Compound  Space group  Case  Theory  Remark  Isotropic ¹⁷⁷Hf hyperfine coupling a [MHz]  Axial ¹⁷⁷Hf hyperfine coupling b (A∥ = a + 2b) [MHz]
m-hafnia  -  La<sub>Hf</sub>-Nb<sub>Hf</sub> associate, charge -1, spin 1/2, about C1 symmetry, nucleus: Hf with 7 O at 2.06 to 2.26 Å, 3.42 Å from the atom with the most spin  r2SCAN on HSE06 geometries  hardly checked against measurements for such a metal; the isotropic part lacks core polarization  6.53  0.22
HZO  Pc, monoclinic  Mn<sub>Hf</sub>, polar orthorhombic phase, Hf and Zr in alternate (001) planes, charge 0, spin 3/2, about C1 symmetry, nucleus: Hf with 7 O at 2.02 to 2.37 Å, 3.43 Å from the atom with the most spin  PBEsol on HSE06 geometries  hardly checked against measurements for such a metal; the isotropic part lacks core polarization  2.10  0.26